Computed values

orthorhombic Sr<sub>4</sub>CoTiO<sub>8</sub> (Cmmm, #65) | r2SCAN+U | E(VB) − E(VB−1) in the spin channel of the valence-band maximum: 0.00 eV
monoclinic Fe<sub>2</sub>(SeO<sub>3</sub>)<sub>3</sub>·H<sub>2</sub>O (P2<sub>1</sub>/c, #14) | r2SCAN+U shifted to the HSE06 gap | refractive index at 589 nm at 44° to the c axis: 1.89 | real part of the refractive index for E ∥ b at 589 nm: 1.98 | RI at 589 nm (vibration direction 17° from a): 2.05
Ca3Pt7Ga2 (R-3m) | r²SCAN | unscreened plasma energy of the conduction electrons: 3.05 eV | smallest principal Drude plasma energy ħω_p: 2.82 eV | lowest plasmon energy: 12.01 eV | negative of the ratio of the real to the imaginary part of the permittivity at 633 nm: 0.27 | fraction of incident sunlight absorbed by an opaque specimen: 37 % | visible transmittance T<sub>vis</sub> at a film thickness of 10 nm: 23 %
cubic Tl<sub>3</sub>TaSe<sub>4</sub> (thallium tantalum selenide) (I-43m, #217) | r2SCAN+rVV10 | bulk modulus B: 26 GPa
orthorhombic Co<sub>5</sub>IrAl<sub>6</sub> (Cmmm, #65) | r²SCAN | d ln M/d ln V: 4.99 | bulk modulus (K): 181 GPa
hexagonal Hg<sub>3</sub>AsS<sub>4</sub>Br (P6<sub>3</sub>mc, #186) | r²SCAN | in-plane electron effective mass m*<sub>ab</sub>: 0.26 m_e | m<sub>e</sub>*[001]: 1.9 m_e
monoclinic Sr(NH<sub>3</sub>)<sub>2</sub>Br<sub>2</sub> (C2/m, #12) | r2SCAN+rVV10 | per-atom electron population of the occupied N(2p) states: 4.4 | occupied N 2p band centre relative to the VBM: -3.94 eV | per-atom electron population of the occupied H(1s) states: 0.5 | occupied H 1s band centre relative to the VBM: -5.60 eV | per-atom electron population of the occupied Br(4p) states: 5.7 | occupied Br 4p band centre relative to the VBM: -0.65 eV
MnNbRhSe4 (Cm) | r²SCAN | volume: 21 Å³/atom
monoclinic Sc<sub>4</sub>N<sub>2</sub>S<sub>3</sub> (C2/m, #12) | r²SCAN | avg. Bader charge (Sc): 1.88 e | avg. Bader charge (N): -1.71 e | avg. Bader charge (S): -1.37 e
triclinic BaYMgNbO<sub>6</sub> (P1, #1) | r²SCAN | B/G ratio: 1.85 | P-wave velocity V<sub>P</sub>: 6.51 km/s | transverse sound velocity: 3.65 km/s | mean sound speed: 4.06 km/s | θ<sub>D</sub>: 517 K | amorphous limit of the lattice thermal conductivity: 1.4 W/(m·K)
tetragonal Ba<sub>3</sub>MgZn<sub>2</sub> (P4/mmm, #123) | r²SCAN | reflectivity for light of wavelength 450 nm: 59 % | reflectivity for light of wavelength 550 nm: 58 % | reflectivity for light of wavelength 633 nm: 53 % | reflectivity for light of wavelength 650 nm: 52 %
Ba3ZnB5O14P (Pmn21) | r²SCAN | B/G ratio: 1.89 | P-wave velocity V<sub>P</sub>: 5.65 km/s | transverse sound velocity: 3.15 km/s | mean sound speed: 3.51 km/s | θ<sub>D</sub>: 449 K | amorphous limit of the lattice thermal conductivity: 1.2 W/(m·K)
Sr2HfTiO6 (Fm-3m) | r²SCAN | average QTAIM atomic volume of Sr: 16.4 Å3 | average QTAIM atomic volume of Hf: 9.5 Å3 | average QTAIM atomic volume of Ti: 6.6 Å3 | average QTAIM atomic volume of O: 13.4 Å3
monoclinic Sr<sub>2</sub>Ag<sub>2</sub>Al<sub>3</sub> (C2/m, #12) | r²SCAN | bulk modulus B: 53 GPa
tetragonal Fr<sub>3</sub>PdF<sub>7</sub> (P4/mbm, #127) | r²SCAN | formation energy from the elements: -2.4 eV/atom
rhombohedral PtCuAu<sub>2</sub> (R3m, #160) | r²SCAN | unscreened plasma energy of the conduction electrons: 7.19 eV | smallest principal Drude plasma energy ħω_p: 6.26 eV | negative of the ratio of the real to the imaginary part of the permittivity at 633 nm: 0.75 | fraction of incident sunlight absorbed by an opaque specimen: 28 % | visible transmittance T<sub>vis</sub> at a film thickness of 10 nm: 30 % | hyperbolic bandwidth: 0.00 eV